Within r2SCAN on HSE06 geometries, a silicon-for-boron substitution paired with a nitrogen monovacancy in c-BN (charge +1, spin 1/2, about Cs symmetry) is found to have a total spin-up minus spin-down population of the B atoms of 0.65 electrons, a total spin-up minus spin-down population of the N atoms of 0.19 electrons and a total spin-up minus spin-down population of the Si atoms of 0.16 electrons.